Computed values

Within DFT (PBEsol), a neutral Al vacancy defect (site 6 of 7) in GaAl₇P₃As₅ in Pm (32-atom cell, μ_i = μ_i(pure element)) is found to have a defect formation energy of 4.4 eV.
Within SevenNet-l3i5 (machine-learned potential), Cs₂TeCl₄Br₂(1 0 0) in I4/mmm (11.3 Å thick film) is found to have a γ_surf of 0.0 J m⁻².
WFe₅Al₄ in P4/mmm was studied in DFT (PBEsol), where its enthalpy of formation equals -0.3 eV atom⁻¹.
Within r2SCAN meta-GGA, neutral antisite W on the Hf sublattice in HfWN in P3m1 (27-atom host supercell) is found to have a mean outward displacement of first-shell atoms from the defect site of 0.133 Å and a maximum displacement of a host atom from its unrelaxed position of 0.225 Å.